r²SCAN gives monoclinic Sc₆AuZn₃ (P2₁/m, monoclinic) a DOS(EF) (with SOC) of 0.64 per eV per atom.
r²SCAN gives HfCoRhPt (Pmmm) a n(Hf 5d) per atom summed over filled states of 3.0, a centroid of the occupied Hf 5d PDOS (EF = 0) of -3.33 eV, a n(Co 3d) per atom summed over filled states of 7.7, a centroid of the occupied Co 3d PDOS (EF = 0) of -2.21 eV, a n(Rh 4d) per atom summed over filled states of 8.3 and a centroid of the occupied Rh 4d PDOS (EF = 0) of -2.76 eV.